crystal & system & method & remark & result \\
\hline
ZrO$_2$:(Al,V) in the polar Pca2₁ phase, on 9.38% and 9.38% of cation sites respectively & stress-free, one quasi-random Zr26Al3V3O64 cell, single domain, axis 1 the long one and 3 along the polarization as counted from fluorite & DFT-r2SCAN & not checked against measurements; the polar phase is strongly distorted; functionals disagree widely & piezoelectric modulus e$_{33}$ -2.49 C m⁻² \\
HfO$_2$ (Pca2₁) & (011) film at -3% biaxial strain, single domain, axis 1 the long one and 3 along the polarization as counted from fluorite & r²SCAN+rVV10 & not checked against measurements & piezoelectric modulus e$_{33}$ -1.61 C m⁻²; piezoelectric modulus e$_{31}$ -0.81 C m⁻²; piezoelectric modulus e$_{32}$ -1.24 C m⁻²; piezoelectric modulus e$_{15}$ 0.05 C m⁻²; piezoelectric modulus e$_{24}$ 0.91 C m⁻² \\
wurtzite AlN co-doped with Sr (4.17% of cation sites) and Zr (4.17% of cation sites) & stress-free, one quasi-random Al44Sr2Zr2N48 cell, single domain & DFT-r2SCAN & not checked against measurements & piezoelectric modulus e$_{33}$ 1.65 C m⁻²; piezoelectric modulus e$_{31}$ -0.57 C m⁻²; piezoelectric modulus e$_{15}$ -0.34 C m⁻²; e31,f piezoelectric coefficient of a substrate-clamped film -1.12 C m⁻² \\
polar Pca2₁ phase of HfO$_2$ with 6.25 cat.% Sc and compensating vacancies on 1.56% of O sites & stress-free, one quasi-random Hf30Sc2O63 cell, single domain, axis 1 the long one and 3 along the polarization as counted from fluorite & r²SCAN+rVV10 & not checked against measurements & piezoelectric modulus e$_{33}$ -1.25 C m⁻²; piezoelectric modulus e$_{31}$ -1.37 C m⁻²; piezoelectric modulus e$_{32}$ -1.34 C m⁻²; piezoelectric modulus e$_{15}$ -0.20 C m⁻²; piezoelectric modulus e$_{24}$ 0.61 C m⁻² \\
Y–Ti co-doped polar o-phase ZrO$_2$ (Pca2_1) with Y on 6.25% and Ti on 3.12% of cation sites, compensated by vacancies on 1.56% of O sites & stress-free, one quasi-random Zr29Y2TiO63 cell, single domain, axis 1 the long one and 3 along the polarization as counted from fluorite & DFT-HSE06 & not checked against measurements; functionals disagree widely & piezoelectric modulus e$_{33}$ -2.66 C m⁻² \\
polar Pca2₁ phase of Hf$_{0.5}$Zr$_{0.5}$O$_2$ with 6.25 cat.% Fe and compensating vacancies on 1.56% of O sites & stress-free, one quasi-random Hf15Zr15Fe2O63 cell, single domain, axis 1 the long one and 3 along the polarization as counted from fluorite & r²SCAN+rVV10 & not checked against measurements & piezoelectric modulus e$_{33}$ -1.75 C m⁻²; piezoelectric modulus e$_{31}$ -2.20 C m⁻²; piezoelectric modulus e$_{32}$ -1.96 C m⁻²; piezoelectric modulus e$_{15}$ -0.32 C m⁻²; piezoelectric modulus e$_{24}$ 0.63 C m⁻² \\
wurtzite AlN with 8.33% Lu on the cation sublattice & (0001) film at -2% biaxial strain, one quasi-random Al44Lu4N48 cell, single domain & DFT-PBEsol & not checked against measurements & piezoelectric modulus e$_{33}$ 1.33 C m⁻²; piezoelectric modulus e$_{31}$ -0.75 C m⁻²; piezoelectric modulus e$_{15}$ -0.48 C m⁻²; e31,f piezoelectric coefficient of a substrate-clamped film -1.20 C m⁻² \\
wurtzite ZnO with 33.3% Mg on the cation sublattice & (0001) film at +2% biaxial strain, one quasi-random Zn32Mg16O48 cell, single domain & DFT-PBEsol & not checked against measurements & piezoelectric modulus e$_{33}$ 1.79 C m⁻²; piezoelectric modulus e$_{31}$ -0.54 C m⁻²; piezoelectric modulus e$_{15}$ -0.38 C m⁻²; e31,f piezoelectric coefficient of a substrate-clamped film -1.76 C m⁻² \\
wurtzite AlN with 33.3% Gd on the cation sublattice & (0001) film at -2% biaxial strain, one quasi-random Al32Gd16N48 cell, single domain & DFT-PBEsol & not checked against measurements & piezoelectric modulus e$_{33}$ 1.39 C m⁻²; piezoelectric modulus e$_{31}$ -0.84 C m⁻²; piezoelectric modulus e$_{15}$ -0.66 C m⁻²; e31,f piezoelectric coefficient of a substrate-clamped film -1.53 C m⁻² \\
wurtzite GaN with Mg on 33.3% of the cation sites and Ta on 16.7% of the cation sites & stress-free, one quasi-random Ga24Mg16Ta8N48 cell, single domain & DFT-PBEsol & not checked against measurements & piezoelectric modulus e$_{33}$ 1.77 C m⁻²; piezoelectric modulus e$_{31}$ -0.43 C m⁻²; piezoelectric modulus e$_{15}$ -0.21 C m⁻²; e31,f piezoelectric coefficient of a substrate-clamped film -1.34 C m⁻² \\
polar orthorhombic (space group No. 29) HfO$_2$ with Sc on 6.25% of cation sites, compensating V_O on 1.56% and uncompensated V_O on 3.12% of O sites & stress-free, one quasi-random Hf30Sc2O61 cell, single domain, axis 1 the long one and 3 along the polarization as counted from fluorite & DFT (LDA) & not checked against measurements & piezoelectric modulus e$_{33}$ -1.62 C m⁻²; piezoelectric modulus e$_{31}$ -1.06 C m⁻²; piezoelectric modulus e$_{32}$ -1.27 C m⁻²; piezoelectric modulus e$_{15}$ -0.13 C m⁻²; piezoelectric modulus e$_{24}$ 0.66 C m⁻² \\
polar Pca2₁ phase of HfO$_2$ with 12.5 cat.% Sc and compensating vacancies on 3.12% of O sites & (111) film at -2% biaxial strain, one quasi-random Hf28Sc4O62 cell, single domain, axis 1 the long one and 3 along the polarization as counted from fluorite & DFT (LDA) & not checked against measurements & piezoelectric modulus e$_{33}$ -0.89 C m⁻²; piezoelectric modulus e$_{31}$ 0.23 C m⁻²; piezoelectric modulus e$_{32}$ -1.24 C m⁻²; piezoelectric modulus e$_{15}$ 0.27 C m⁻²; piezoelectric modulus e$_{24}$ 0.72 C m⁻² \\